Computed values

Crystal  Symmetry  System  Theory  r2SCAN-BTE orientationally averaged lattice thermal conductivity at 300 K in the isotopically pure limit [W/(m·K)]  r2SCAN BTE 4ph share of heat-carrying phonon scattering at T = 300 K [%]  MFP below which phonons contribute 50% of κ_lat at 300 K (r²SCAN, BTE) [nm]
O₃SbSc  R3̄  temperature: 300  r2SCAN+rVV10  15.20  3.4  107.4
As₆Ge₆Mo₃S₁₄Se₂Te₆W₈  P3  temperature: 300  r2SCAN+rVV10  29.88  7.0  204.3